First-principles data

Al2PAs in R3m, (11-20) surface plane, t_film = 5.9 Å
functional: r2SCAN
calculated energy gap: 0.55 eV

1T-PtSSe, free-standing 2D crystal, layer count 4
functional: LDA
workfunction: 5.80 eV

NbMoS4 in Pmma
functional: PBE+D3(BJ)
D_calc: 4.899 g/cc
mean NN distance: 2.417 Å
lattice constant a: 11.87 Å
length of lattice vector b: 3.232 Å
cell length c: 5.603 Å
average distance d_avg from Nb to the 6 nearest atoms: 2.446 Å

Ti4CN3 in R-3m, (11-20) surface plane, t_film = 6.0 Å
functional: PBE
workfunction: 3.54 eV

Mg2Cl3Br in P-6m2
functional: HSE03
calculated min. direct gap: 3.929 eV

HfZrN in Pmn2_1, (100) surface plane, t_film = 4.9 Å
functional: LDA
remark: doubtful: it includes the strain energy of another functional's geometry
specific surface energy: 2.67 J/m²

Ti4HgPbC2 in P-6m2, (11-20) surface plane, t_film = 7.8 Å
functional: PBEsol
density of states N(E) averaged over approximately EF ± 0.2 eV: 0.777 states/eV per atom

wurtzite ZnS in P63mc, (10-10) surface, 9.8 Å film
functional: PBE+D3(BJ)
remark: doubtful: it includes the strain energy of another functional's geometry
specific surface energy: 0.64 J/m²

RbKBa6 in P-6m2
functional: r2SCAN
lattice constant a: 9.246 Å
cell length c: 7.662 Å

Ti5Ge3 in P6_3/mcm, neutral Ge vacancy, 32-atom supercell, Ge-rich conditions
functional: PBEsol
ΔEf: 4.19 eV

HfZrCl8 in P2
functional: PBE+D3(BJ)
lattice constant a: 6.193 Å
length of lattice vector b: 7.394 Å
cell length c: 6.319 Å
D_calc: 3.352 g/cc
mean NN distance: 2.386 Å
β (conventional cell): 108.7 degrees

Sn3Se2S4 in P-1
functional: MACE-MPA-0+D3(BJ) (machine-learned potential)
G_VRH: 23.96 GPa
E_Hill: 59.37 GPa
Poisson's ratio (Hill): 0.239

zinc blende gallium antimonide in F-43m, neutral Sb antisite on the Ga site, 32-atom simulation cell
functional: PBE
average outward displacement of the defect's nearest neighbors: 0.259 Å
greatest distance moved by any host atom: 0.259 Å

antifluorite lithium selenide in Fm-3m, (110) surface plane, t_film = 4.3 Å
functional: RPBE
remark: doubtful: it includes the strain energy of another functional's geometry
specific surface energy: 0.43 J/m²

antiperovskite trisodium oxybromide
functional: r2SCAN
hole eff. mass (directional harmonic avg.): 1.632 mₑ

NbVO5 in Cc, neutral O vacancy (site 4 of 5), 28-atom cell
functional: PBE
remark: doubtful
maximum local spin moment: 0.795 μ_B

HfSc3N4 in Pm-3m, substitutional O on the N site (next to 2 Hf and 4 Sc), substituted fraction x = 1/16
functional: PBE
lattice constant a: 4.511 Å
average bond length at the dopant site (6 nearest neighbors): 2.305 Å
volume change per atom: -0.069 %

WSnO4 in Cmmm, (100) surface, 3.4 Å film
functional: PBEsol
calculated energy gap: 0.00 eV
expt.: bulk WSnO4 (β, P213): optical gap = 2.91 eV (powder, microcubes)

PtNiSi2 in Pmn2_1, (100) surface plane, t_film = 5.2 Å
functional: SevenNet-0 (machine-learned potential)
specific surface energy: 1.06 J/m²

Cd4Hg2Se5S in P3m1
functional: PBEsol
D_calc: 6.367 g/cc
mean NN distance: 2.612 Å
lattice constant a: 4.282 Å
cell length c: 20.98 Å
average distance d_avg from S to the 4 nearest atoms: 2.561 Å
average distance d_avg from Se to the 4 nearest atoms: 2.636 Å

Ba2SrCa3Hg4 in Pm
functional: PBEsol
average distance d_avg from Sr to the 6 nearest atoms: 3.388 Å
average distance d_avg from Ba to the 6 nearest atoms: 3.485 Å

FeCo2Pd2 in C2/m
functional: EAM (force field)
compression modulus: 179 GPa

WMo3S3Se5 in P3m1, neutral interstitial W, 36-atom simulation cell
functional: optB88-vdW
remark: doubtful: the cells may differ in a second way, such as a distortion that only some of them made, so their differences needn't come from the stated change
calculated E_LUMO − E_HOMO: 0.000 eV

GaAlN2 in P3m1, (11-20) surface plane, t_film = 9.5 Å
functional: PBE
VBM depth below vacuum: 5.80 eV